Mn2WSi (No. 123), Al dopant on a Si site, 1 of 8 replaced / r2SCAN+rVV10 (remark: doubtful) / net spin magnetization integrated over the cell 0.000 μ_B / maximum spin magnetic moment on a single atom 0.000 μ_B
PtSbTe (No. 198), (001) surface, film 13.1 angstroms in thickness / rMS-RPBEl (remark: doubtful: it includes the strain energy of another functional's geometry) / surface energy γ 0.38 J m⁻²
NiLaO6I (No. 149), (11-20) surface, film 10.4 angstroms in thickness / GGA-PBEsol / surface energy γ 0.75 J m⁻²
MgPt4Pd4 (I4/mmm), neutral Pt-on-Pd antisite, 27-atom cell / r²SCAN / density of states within about 0.4 eV of the Fermi energy 0.962 states/eV per atom
Nb3LiO8 (No. 8), Mg dopant on a Li site, 1 of 4 replaced / DFT-LDA (remark: doubtful: it includes the strain energy of another functional's geometry) / substitutional energy -1.18 eV
Ni5CuTe8 (No. 119) / HSE / density of states within about 0.4 eV of the Fermi energy 0.468 states/eV per atom
Zn2MgRb2Se4 (No. 12), Cu dopant on a Mg site, 1 of 4 replaced / GGA-PBEsol / net spin magnetization integrated over the cell 1 μ_B / maximum spin magnetic moment on a single atom 0.310 μ_B
CoLa2CaO6 (No. 148), neutral Ca-on-La antisite, 30 atoms/cell / r²SCAN (remark: doubtful: the run may have ended in a false, metastable or unconverged electronic or spin state) / density of states within about 0.4 eV of the Fermi energy 0.314 states/eV per atom / spin polarization near the Fermi level -99.22 % / maximum spin magnetic moment on a single atom 1.240 μ_B
ZnAg2SiTe4 (No. 82), Sb dopant on a Si site, 12.5% Sb-doped / GGA-PBEsol / calculated highest occupied to lowest unoccupied eigenvalue gap 0.000 eV
Sn3Y5 (No. 193), La dopant on an Y site (15-fold site), 1 of 20 replaced / r²SCAN / substitutional energy 0.23 eV
Ba5O4 (No. 87), (100) surface, film 8.7 angstroms in thickness / AM05 / density of states within about 0.2 eV of the Fermi energy 0.247 states/eV per atom
RhIrLa2B2N2 (No. 115), (001) surface, film 15.0 angstroms in thickness / optB88-vdW / density of states within about 0.2 eV of the Fermi energy 0.240 states/eV per atom
AuYbSb, (10-10) film, thickness ~8 Å, Ag replacing the outermost Au atoms / r²SCAN / E_vac − EF 4.20 eV
BZrN2Cl (I-4m2) / DFT-LDA / me* 1.23 mₑ
PdNi4 (I4/m), (110) surface, 4.0 Å film / PBEsol+DMFT / calculated Eg 0.00 eV
Sn2CuBa (No. 63), (001) surface, film 6.9 angstroms in thickness / r²SCAN / density of states within about 0.2 eV of the Fermi energy 0.736 states/eV per atom
ordered W0.4Mo0.6S0.4Se1.6 (No. 8), sheet, 1-layer slab / r2SCAN+D3(BJ)-ATM / electron affinity 3.93 eV
MnHf3Sc3TeSe (No. 174) / MACE-MPA-0 (machine-learned potential) / incompressibility 78 GPa
PtIr2 (No. 139), Ni dopant on a Pt site, 1 of 9 replaced / GGA-PBEsol / substitutional energy -0.02 eV
Ga4Pt6La (No. 187) / r2SCAN+SOC / density of states within about 0.4 eV of the Fermi energy 0.395 states/eV per atom
In5GaS8 (I-4), neutral S vacancy (next to 1 Ga and 3 In), 28-atom cell, from the pure elements / HSE (remark: doubtful: it includes the strain energy of another functional's geometry) / E_form 1.29 eV
ordered Mg0.25Cd0.25Zn0.5O (No. 25), neutral O vacancy defect (next to 2 Mg and 2 Zn), 32 atoms/cell / DD-r2SCANH / calculated max. energy gap near EF 2.905 eV / calculated highest occupied to lowest unoccupied eigenvalue gap 2.905 eV
Ta12MoW5 (P-1), far pair / r²SCAN / density of states within about 0.4 eV of the Fermi energy 0.919 states/eV per atom / pair association energy (negative favors association) -0.003 eV
Al3P2As (P-4m2), neutral Al vacancy (site 4 of 4), 48-atom cell, from the pure elements / GGA-PBEsol / E_form 3.97 eV
ordered ZrIn0.5Al0.5 (No. 119), (100) surface, film 8.3 angstroms in thickness / r2SCAN+D3(BJ)-ATM / calculated Eg 0.00 eV
Ba2MoO4 (I4/mmm), (001) surface, 6.7 Å film / DFT-LDA / E_vac − EF 1.44 eV
ordered CrSn0.5Si1.5 (No. 5) / PET-OMat-S (machine-learned potential) / atomic volume 13.7 Å³/atom
Al2InMgSr (No. 44) / HSE / density of states within about 0.4 eV of the Fermi energy 0.241 states/eV per atom
VZn2O4 (No. 12), (100) surface, film 15.2 angstroms in thickness / optB88-vdW / magnetic moment 0.14 Bohr magnetons per atom
AlAu5Mg (No. 123), In dopant on an Au site (12-fold site), 1 of 20 replaced / r2SCAN+SOC / substitutional energy 0.21 eV
CoSe2 (No. 227), (001) surface, film 4.8 angstroms in thickness / DFT-LDA / density of states within about 0.2 eV of the Fermi energy 0.786 states/eV per atom
GaCdPd6 (No. 187) / r2SCAN-L / heat of formation -0.32 eV/atom